Calculated properties

| Formula | Symmetry | Case | Method | Trap level Et − Ev (−/2−) [eV] | Trap depth Ec − Et (−/2−) [eV] |
|---|---|---|---|---|---|
| BaGa2Ge2O8 | P21/c | interstitial O | HSE | 3.54 | 1.78 |